Computed values

[r2SCAN meta-GGA] monoclinic praseodymium titanate: lattice thermal conductivity along a at 300 K by the Boltzmann equation in r2SCAN = 3.23 W/(m K), lattice thermal conductivity along b at 300 K by the Boltzmann equation in r2SCAN = 2.96 W/(m K), lattice thermal conductivity along c at 300 K by the Boltzmann equation in r2SCAN = 1.70 W/(m K), free path beyond which half of the heat is carried at 300 K by the Boltzmann equation in r2SCAN = 32.1 nm, mean lattice thermal conductivity with one isotope of each element at 300 K by the Boltzmann equation in r2SCAN = 2.62 W/(m K), share of the heat-carrying phonons' scattering that is by four-phonon collisions at 300 K by the Boltzmann equation in r2SCAN = 5.9 %
[r2SCAN+rVV10] Bi2TeSe2 (R3m): lattice thermal conductivity along a at 300 K by the Boltzmann equation in r2SCAN = 2.17 W/(m K), lattice thermal conductivity along b at 300 K by the Boltzmann equation in r2SCAN = 2.17 W/(m K), lattice thermal conductivity along c at 300 K by the Boltzmann equation in r2SCAN = 0.70 W/(m K), free path beyond which half of the heat is carried at 300 K by the Boltzmann equation in r2SCAN = 36.4 nm, mean lattice thermal conductivity with one isotope of each element at 300 K by the Boltzmann equation in r2SCAN = 1.68 W/(m K), share of the heat-carrying phonons' scattering that is by four-phonon collisions at 300 K by the Boltzmann equation in r2SCAN = 6.5 %; vs lab value: Bi2TeSe2 (R-3m): thermal conductivity 1.45 W/(m K) (n-type), thermal conductivity 1.45 W/(m K) (total, n-type)
[r2SCAN meta-GGA] La6Ge3N2 (I4/mmm) (remark: without scattering by electrons; metallic, and in good metals electrons carry most of the heat; the lattice part leaves out scattering by electrons, so may be too high): lattice thermal conductivity along a at 300 K by the Boltzmann equation in r2SCAN = 1.80 W/(m K), lattice thermal conductivity along b at 300 K by the Boltzmann equation in r2SCAN = 1.80 W/(m K), lattice thermal conductivity along c at 300 K by the Boltzmann equation in r2SCAN = 1.16 W/(m K), mean lattice thermal conductivity with one isotope of each element at 300 K by the Boltzmann equation in r2SCAN = 1.60 W/(m K), lattice thermal conductivity in its best direction at 300 K by the Boltzmann equation in r2SCAN = 1.80 W/(m K)
[r2SCAN meta-GGA] CdGa4As4Se (R3m): lattice thermal conductivity along a at 300 K by the Boltzmann equation in r2SCAN = 14.52 W/(m K), lattice thermal conductivity along b at 300 K by the Boltzmann equation in r2SCAN = 14.52 W/(m K), lattice thermal conductivity along c at 300 K by the Boltzmann equation in r2SCAN = 5.89 W/(m K), free path beyond which half of the heat is carried at 300 K by the Boltzmann equation in r2SCAN = 58.3 nm, mean lattice thermal conductivity with one isotope of each element at 300 K by the Boltzmann equation in r2SCAN = 11.89 W/(m K), share of the heat-carrying phonons' scattering that is by four-phonon collisions at 300 K by the Boltzmann equation in r2SCAN = 13.2 %
[r2SCAN+rVV10] TlPt2Se3 (P-3m1): lattice thermal conductivity along a at 300 K by the Boltzmann equation in r2SCAN = 4.23 W/(m K), lattice thermal conductivity along b at 300 K by the Boltzmann equation in r2SCAN = 4.23 W/(m K), lattice thermal conductivity along c at 300 K by the Boltzmann equation in r2SCAN = 0.74 W/(m K), free path beyond which half of the heat is carried at 300 K by the Boltzmann equation in r2SCAN = 37.8 nm, mean lattice thermal conductivity with one isotope of each element at 300 K by the Boltzmann equation in r2SCAN = 3.19 W/(m K), share of the heat-carrying phonons' scattering that is by four-phonon collisions at 300 K by the Boltzmann equation in r2SCAN = 8.9 %
[r2SCAN+rVV10] Ba3As2P (P-62m): lattice thermal conductivity along a at 300 K by the Boltzmann equation in r2SCAN = 2.57 W/(m K), lattice thermal conductivity along b at 300 K by the Boltzmann equation in r2SCAN = 2.57 W/(m K), lattice thermal conductivity along c at 300 K by the Boltzmann equation in r2SCAN = 2.60 W/(m K), free path beyond which half of the heat is carried at 300 K by the Boltzmann equation in r2SCAN = 27.5 nm, mean lattice thermal conductivity with one isotope of each element at 300 K by the Boltzmann equation in r2SCAN = 2.59 W/(m K), share of the heat-carrying phonons' scattering that is by four-phonon collisions at 300 K by the Boltzmann equation in r2SCAN = 5.3 %
[r2SCAN meta-GGA] BeGeAsP (Cc): lattice thermal conductivity along a at 300 K by the Boltzmann equation in r2SCAN = 47.28 W/(m K), lattice thermal conductivity along b at 300 K by the Boltzmann equation in r2SCAN = 46.41 W/(m K), lattice thermal conductivity along c at 300 K by the Boltzmann equation in r2SCAN = 50.48 W/(m K), free path beyond which half of the heat is carried at 300 K by the Boltzmann equation in r2SCAN = 407.1 nm, mean lattice thermal conductivity with one isotope of each element at 300 K by the Boltzmann equation in r2SCAN = 51.93 W/(m K), share of the heat-carrying phonons' scattering that is by four-phonon collisions at 300 K by the Boltzmann equation in r2SCAN = 5.0 %
[r2SCAN+rVV10] Zn2TeS (Cm): lattice thermal conductivity along a at 300 K by the Boltzmann equation in r2SCAN = 10.22 W/(m K), lattice thermal conductivity along b at 300 K by the Boltzmann equation in r2SCAN = 12.46 W/(m K), lattice thermal conductivity along c at 300 K by the Boltzmann equation in r2SCAN = 10.62 W/(m K), free path beyond which half of the heat is carried at 300 K by the Boltzmann equation in r2SCAN = 154.6 nm, mean lattice thermal conductivity with one isotope of each element at 300 K by the Boltzmann equation in r2SCAN = 11.60 W/(m K), share of the heat-carrying phonons' scattering that is by four-phonon collisions at 300 K by the Boltzmann equation in r2SCAN = 16.0 %